First-principles data

DFT-r2SCAN predicts that Sr3Sc2IrO9 in P-3m1 has a volume of 13.1 Å³ per atom.

DFT-r2SCAN predicts that Ba1 Mn1 P2 Ru1 in I-4m2, tetragonal has a volume of 19.7 Å³ per atom.